Computed values

According to LAK on r²SCAN geometries, an In atom (bonded to 5 O; 3.57 Å from the defect) at an O vacancy holding one H (charge +1; as H on metal; the missing O was bonded to 2 In and 2 Zn; nearest metals In at 2.2 Å, Zn at 2.3 Å, Zn at 3.2 Å, In at 3.3 Å and Ga at 3.5 Å) in low-density a-InGaZnO4 model with ρ = 5.24 g·cm⁻³ (remark: such values missed their lab check, which had only other elements; a learned potential made the glass; includes a lasting rearrangement of the glass; the sign means little, as η is near 1) has a ¹¹⁵In NMR quadrupolar coupling parameter C_Q of 230 MHz.
At the r²SCAN+rVV10 level, N2 on the 2×1 reconstructed Si(100) surface terminated by one H per dimer atom (0.85 intact molecules per nm²) shows an E_def(surface) of 0.00 eV, a deformation energy of the adsorbate of 0.00 eV, an adsorbate-surface interaction energy E_int at the adsorbed geometry of -0.10 eV, a nonlocal vdW term of the adsorption energy of -0.09 eV, a ZPE change on adsorption of 0.02 eV and a highest adsorbate harmonic frequency of 2423 cm⁻¹.
At the HISS + one-dimensional multiphonon theory with HSE06 coupling level, an osmium-for-zirconium substitution in monoclinic zirconia (#14) (net spin moment: 2 μB for charge +2, 3 μB for charge +1) (remark: a lower electronic state was found; the carrier changes its orbital on the way; the host also self-traps holes; from an extrapolated curve; such values missed their lab check badly, and real capture can be far faster) shows a direct nonradiative multiphonon hole capture cross section at room temperature, initial charge state +1 of 1.1e-17 cm².
According to r²SCAN+rVV10//rev-vdW-DF2, the reaction Ru(cymene)(chd)(g) + 5 HCHO(g) → Ru(s) + 8 C2H2(g) + 5 CO(g) + 8 H2(g) (chd: 1,3-cyclohexadiene, cymene: p-cymene) (remark: this method missed its lab check, putting depositions too far uphill) has a reaction energy without zero-point or thermal corrections of 23.71 eV, a Gibbs free energy of reaction at 200 °C and 1 bar partial pressure of each gas of 10.84 eV, a Gibbs free energy of reaction at 300 °C and 1 bar partial pressure of each gas of 8.63 eV and a Gibbs free energy of reaction at 400 °C and 1 bar partial pressure of each gas of 6.40 eV.
According to r²SCAN+rVV10, a RhAl(110)/Pca2_1-Hf0.5Zr0.5O2(001)/RhAl(110) heterostructure under short-circuit boundary conditions (8 cation planes thick, ordered alloy, CsCl-type RhAl strained to fit the film, abrupt single-domain model, polarization counted from cubic fluorite, polarized from bottom to top, with one O vacancy in the outermost layer at the top interface, one per 79 Å², neutral cell, planes counted from the interface that the polarization points away from) (remark: not checked against measurements) has a layer-resolved density of states at EF for cation layer 7 of 0.0042 per eV per cation and a layer-resolved density of states at EF for cation layer 8 of 0.072 per eV per cation.
At the harmonic transition-state theory on r²SCAN+rVV10//rev-vdW-DF2 level, the OH(a) → H(a) + O(a) dissociation step on the Al-terminated Al3Ta(110) facet (remark: the same calculation in rev-vdW-DF2 missed its lab check on barriers; a lower minimum than the products' lies just after the saddle) shows a base-10 logarithm of the per-site reverse rate constant in s⁻¹ at 300 °C and unit coverages of 4.5.
At the PBEsol ΔSCF on r²SCAN geometries level, C on Si's site next to a vacancy of O in alpha-quartz SiO2 (P3221) (charge -2, atom: C with 2 O at 1.42 to 1.45 Å and 1 Si at 1.82 Å, part of the defect) (remark: such values missed their lab check) shows a C 1s binding energy minus that of carbon substituting for silicon in charge state 0 of -8.44 eV.
At the rev-vdW-DF2//r²SCAN+rVV10 level, the reaction Cl* + H* → HCl(g) (recombinative desorption) at the two atoms of one dimer (Ge-Cl and Ge-H) on (001)-(2×1) surface of Si0.5Ge0.5 strained to silicon (−2.0%), hydrogen-terminated away from the reaction site (2.36 nm² slab cell) (remark: not checked against measurements; one random arrangement of the alloy) shows a reaction energy to the separated products of 1.72 eV, a reaction energy, final state = products on the surface before desorption of 1.48 eV and a ΔE_des of the gaseous product of 0.24 eV.
According to r²SCAN ΔSCF on r²SCAN+rVV10 geometries, a B atom (bonded to 3 Cl, and to O of the surface) of intact adsorbed BCl3 on hydroxyl-covered monoclinic HfO2(-111) with OH densities of 2.3 nm⁻² (terminal) and 2.3 nm⁻² (bridging) (adsorbed at a surface density of 0.76 × 10¹⁴ per cm²) (remark: its lab check passed, but had no case like this; a bond of the surface opens) has a B 1s binding energy (referenced to the vacuum level of the adsorbate-free surface, calibrated to one measured line) of 197.87 eV.
According to LAK on r²SCAN geometries, an In atom (bonded to 5 O; 2.66 Å from the defect) at an O vacancy (charge +2; the missing O was bonded to 4 In; nearest metals In at 2.1 Å, In at 2.5 Å, In at 2.6 Å, In at 2.7 Å and Zn at 3.6 Å) in amorphous InGaZnO_x (In/Ga/Zn molar ratio 2/1/1) (remark: such values missed their lab check, which had only other elements; a learned potential made the glass) has a ¹¹⁵In NMR quadrupolar coupling parameter C_Q of 329 MHz.
According to LAK on r²SCAN geometries, a Zn atom (bonded to 4 O at 1.90 to 2.04 Å) in amorphous In-Ga-Zn oxide (In:Ga:Zn = 2:1:3) (defect-free, quenched sample 2) (remark: such values missed their lab check; a learned potential made the glass) has a ⁶⁷Zn NQCC (C_Q) of -18.4 MHz.
At the B3LYP-D4/C-PCM with no outer waters level, Co(C6H5O7)(OH)(H2O)2²⁻ (aq) (distorted octahedral, quartet, ligand bound by 1 alcohol OH and 2 carboxyl O, protonated at coordinated alcohol O; ligand, in any protonation state: citrate) shows an O–H bond length for the most positively charged H of 0.971 Å, a ZPE of 468.0 kJ/mol and a cobalt coordination number (CN) of 6.
At the rev-vdW-DF2 level, substitutional Ta on one Si site 4.2 Å below the Si-terminated TaSi2(10-12) surface shows a signed vertical distance of Ta above the clean slab's top atoms of -4.00 Å, an off-site displacement of Ta of 0.23 Å, a nearest-neighbor Ta–Si distance of 2.66 Å, a r(Ta–Ta) to the nearest neighbouring Ta atom of 2.70 Å, an AIM atomic charge q_Ta of 0.55 e and a greatest distance moved by a host atom of 0.26 Å.
At the r²SCAN-D4/SMD//B3LYP-D4 level, HF-mediated Si–O bond scission in the SiO2 model cluster SiF3-OSi(OSiH3)3 in water (3 additional explicit water molecules, 1 M etchant, associative mechanism) (remark: this method missed its lab check) shows a ΔG of the reactant complex vs. separated reactants (25 °C) of 26.0 kJ/mol, a free energy of TS1 (Si–F formation with H transfer) relative to the isolated reactants at 25 °C of 25.8 kJ/mol, a ΔG(INT1, adduct) at 25 °C relative to separated reactants of -12.2 kJ/mol, a ΔG(separated reactants → transition state 2) for forming the Si–O bond at 25 °C of 7.6 kJ/mol, a Gibbs energy ΔG of the 2nd intermediate (addition complex) relative to the infinitely separated reactants at 25 °C of -0.3 kJ/mol and a ΔG(separated reactants → adduct IM3) at 25 °C of -3.8 kJ/mol.
According to ωB97M-V//ωB97X-D3(BJ), the fragmentation pathway [CHCl2Br]⁺ → CHClBr + [Cl]⁺ (gas phase) (remark: not checked against measurements) has a dissociation energy at 0 K of 5.65 eV.
According to RPBE//rev-vdW-DF2, C–B bond scission in BC* to give C* and B* on Al-terminated Al3Ti(110) (remark: not checked against measurements; the surface itself rearranges) has a surface reaction energy ΔE, each adsorbate in its own cell of 1.75 eV.